Computed values

1T-NbSe2 was studied in rev-vdW-DF2, where its ΔH_f equals -0.85 eV/atom.
Within r²SCAN, the calcium molybdenum fluoride CaMoF6 (R-3m) is found to have a cell volume per atom of 12.7 Å^3/atom.
orthorhombic I (Cmce) was studied in PBEsol+D3(BJ), where its average electron effective mass equals 0.41 m0.
intermetallic HfZr4Zn (P4/mmm) was studied in PBEsol, where its cell volume per atom equals 20.7 Å^3/atom.
Within r²SCAN, intermetallic Ta4Pd (I4/m) (at p = 2.5 GPa) is found to have a volume change of -1.176 %.
Within rev-vdW-DF2, the iron indium gallium selenide Fe2InGa3Se8 (C2) (FM ordering) is found to have a density of electronic states g(E) within roughly 0.4 eV on either side of the Fermi level of 0.386 states/eV per atom, a degree of spin polarisation around E_F of -82.71 % and a largest local spin magnetic moment μ_spin of 3.156 μ_B.
Within r2SCAN+D3(BJ), AgAuBr4 (C2/m) is found to have a unit-cell parameter a of 7.780 Å, a unit-cell parameter c of 7.722 Å, a density of 5.755 g/cm³, a mean NN distance of 2.506 Å and a conventional unit-cell parameter β of 119.8 deg.
intermetallic Hf5TaAg2 (P-4m2) (uniaxial [001] strain of +2.4%) was studied in r2SCAN+SOC, where its density of electronic states g(E) within roughly 0.2 eV on either side of the Fermi level equals 0.873 states/eV per atom.
Cd5Hg2Se2Te5 (R3m) was studied in r²SCAN, where its ΔH_f equals -0.48 eV/atom.
Within PET-OMAD-S (machine-learned potential), Cs2TeCl4Br2 (I4/mmm) is found to have a cell volume per atom of 33.0 Å^3/atom.
FeMn3Ge2F12 (C2) (same cell size and shape as Mn3FeSn2F12) was studied in rev-vdW-DF2+U, where its net spin moment equals 1.06 μB per atom.
Within MACE-MPA-0 (machine-learned potential), intermetallic Fe5Pt4Pd (Pmmm) is found to have an incompressibility of 198 GPa.